Computed values

At the DD-PBE0 on HSE06 geometries level, a substitutional Be impurity at the C site (Be_C) in 4H-silicon carbide (P6_3mc) (4H polytype, charge +3, spin 1/2, on the quasi-cubic site of C, about C1 symmetry, nucleus: Si with 3 C at 1.85 to 1.88 Å, with the most spin) (remark: the isotropic part lacks core polarization) shows an A_iso(²⁹Si) of -141 MHz and an axial component b of the ²⁹Si hyperfine tensor (A∥ = a + 2b) of -26.4 MHz.

At the PBEsol on HSE06 geometries level, a substitutional Se dopant neighboring Ni in an interstitial position (Se_Si–Ni_i) in diamond cubic silicon (Fd-3m) (charge +1, spin 1/2, about Cs symmetry, nucleus: Si with 4 Si at 2.35 to 2.36 Å, 9.17 Å from the atom with the most spin) (remark: probably depends on the cell's size; the isotropic part lacks core polarization) shows an A_iso(²⁹Si) of -20.0 MHz and an axial component b of the ²⁹Si hyperfine tensor (A∥ = a + 2b) of -1.22 MHz.